rock salt ZnO with Sn on 4.17% of the cation sites and compensating vacancies on 4.17% of the cation sites (stress-free, one quasi-random Zn44Sn2O48 cell) was studied in HSE06 on r2SCAN+rVV10 geometries (remark: not checked against measurements), where its valence band edge relative to the wurtzite VBM, with levels aligned at the anions equals -0.20 eV and its CBM offset from the wurtzite phase with alignment at the anions equals 0.32 eV.

Within HSE06 on r2SCAN+rVV10 geometries, layered hexagonal (held flat) Zn0.67Mg0.33O with Si on 4.17% of the cation sites and compensating vacancies on 4.17% of the cation sites (stress-free, one quasi-random Zn28Mg16Si2O48 cell) (remark: not checked against measurements) is found to have a valence band edge relative to the wurtzite VBM, with levels aligned at the anions of 0.01 eV and a CBM offset from the wurtzite phase with alignment at the anions of 0.07 eV.

Within HSE06 on r2SCAN+rVV10 geometries, layered hexagonal (held flat) GaN with Mg on 25% of the cation sites and Mo on 8.33% of the cation sites (stress-free, one quasi-random Ga32Mg12Mo4N48 cell) (remark: not checked against measurements; an electronic state is unsure) is found to have a valence band edge relative to the wurtzite VBM, with levels aligned at the anions of 0.17 eV and a CBM offset from the wurtzite phase with alignment at the anions of -0.43 eV.

Within HSE06 on r2SCAN+rVV10 geometries, magnesium-doped zinc blende ZnS, 41.7 at.% on the cation sublattice (stress-free, Zn₂₈Mg₂₀S₄₈ SQS supercell, one configuration) (remark: not checked against measurements) is found to have a valence band edge relative to the wurtzite VBM, with levels aligned at the anions of -0.02 eV and a CBM offset from the wurtzite phase with alignment at the anions of -0.06 eV.

layered hexagonal phase of GaN containing lithium at 12.5% and zirconium at 25% of the cation sites, constrained to stay flat (stress-free, Ga₃₀Zr₁₂Li₆N₄₈ SQS supercell, one configuration) was studied in HSE06 on r2SCAN+rVV10 geometries (remark: not checked against measurements), where its valence band edge relative to the wurtzite VBM, with levels aligned at the anions equals 0.21 eV and its CBM offset from the wurtzite phase with alignment at the anions equals 0.04 eV.

planar-constrained hexagonal h-ZnO with 16.7% of the cations replaced by Ca (stress-free, Zn₄₀Ca₈O₄₈ SQS supercell, one configuration) was studied in HSE06 on r2SCAN+rVV10 geometries (remark: not checked against measurements), where its valence band edge relative to the wurtzite VBM, with levels aligned at the anions equals 0.06 eV and its CBM offset from the wurtzite phase with alignment at the anions equals 0.02 eV.

ZB Zn₀.₆₇Mg₀.₃₃O containing aluminum dopants on 4.17% of cation sites and compensating cation vacancies at a site fraction of 2.08% (stress-free, Zn₂₉Mg₁₆Al₂O₄₈ SQS supercell, one configuration) was studied in HSE06 on r2SCAN+rVV10 geometries (remark: not checked against measurements), where its valence band edge relative to the wurtzite VBM, with levels aligned at the anions equals -0.12 eV and its CBM offset from the wurtzite phase with alignment at the anions equals -0.13 eV.

Within HSE06 on r2SCAN+rVV10 geometries, layered hexagonal phase of AlN containing magnesium at 6.25% and molybdenum at 2.08% of the cation sites, constrained to stay flat (stress-free, Al₄₄Mg₃MoN₄₈ SQS supercell, one configuration) (remark: not checked against measurements) is found to have a valence band edge relative to the wurtzite VBM, with levels aligned at the anions of 0.94 eV and a CBM offset from the wurtzite phase with alignment at the anions of 0.04 eV.